{"formula": "S substituting for Si at the (112)[1-10] Σ3 symmetric tilt grain boundary in fluorite-type CoSi2", "case": "solute replacing Si at 1.0 Å from the GB plane, coverage of 1 atom per 1.04 nm²", "xc": "DFT-r2SCAN", "remark": "not checked against measurements", "energy change on moving the solute from a substitutional site in bulk CoSi2 to the segregation site [eV]": -0.22}
{"formula": "Co substituting for Si at the coincidence interface of Si-terminated CoSi2(111) with two sheets of graphene", "case": "1 antisite/1.10 nm², 3:7 surface cells, 10.9° twist, 0.1% and 0.1% graphene strain", "xc": "rev-vdW-DF2", "remark": "not checked against measurements; an idealized interface, with no sites tried inside the graphene; the antisite atom relaxes over 1 Å off that site", "segregation energy at the most stable site, relative to a substitutional site in bulk CoSi2 (negative = favorable segregation) [eV]": -0.85}
{"formula": "Al replacing Si at the coincidence-lattice interface between Ru(0001) and Si-terminated CoSi2(111)", "case": "0.86 nm² of interface per solute atom, supercell with 7:13 surface cells, rotation angle 5.2°, in-plane strains in Ru of 2% and 2%", "xc": "DFT-r2SCAN", "remark": "not checked against measurements; an idealized interface, with no sites tried inside the Ru", "segregation energy at the most stable site, relative to a substitutional site in bulk CoSi2 (negative = favorable segregation) [eV]": -0.35}
{"formula": "Cl substituting for Co at the coincidence interface of Si-terminated CoSi2(111) with N-terminated WC-type TaN(0001)", "case": "one impurity atom per 0.86 nm², near-coincidence match of 7:12 surface cells, in-plane rotation 10.9°, misfit accommodated by straining TaN -2.2% and -2.2%", "xc": "RPBE", "remark": "not checked against measurements; an idealized interface, with no sites tried inside the TaN; a lower structure may exist; the clean interface may be only metastable", "segregation energy at the most stable site, relative to a substitutional site in bulk CoSi2 (negative = favorable segregation) [eV]": -1.48}
{"formula": "Cl substituting for Si at the coincidence interface of Si-terminated CoSi2(111) with β-Si3N4(0001)", "case": "substituting for Si 2.3 Å from the interface plane, one solute atom per 0.49 nm², matched at 4:1 surface cells, rotated by 0°, Si3N4 strained by -1.2% and -1.2%", "xc": "DFT-r2SCAN", "remark": "not checked against measurements; an idealized interface, with no sites tried inside the Si3N4", "energy change on moving the solute from a substitutional site in bulk CoSi2 to the segregation site [eV]": -0.55}
{"formula": "S substituting for Co at the coincidence interface of Si-terminated CoSi2(111) with Ti(0001)", "case": "Co-site substitution 1.6 Å from the interfacial plane, one impurity atom per 0.86 nm², supercell of 7:12 surface unit cells, 10.9° in-plane rotation, -2.2% and -2.2% strain applied to Ti", "xc": "DFT-r2SCAN", "remark": "not checked against measurements; an idealized interface, with no sites tried inside the Ti; the partner has distorted; a lower, rearranged form isn't counted; the host has moments that may be an artifact; the interface was relaxed in a higher electronic state", "energy change on moving the solute from a substitutional site in bulk CoSi2 to the segregation site [eV]": -0.04}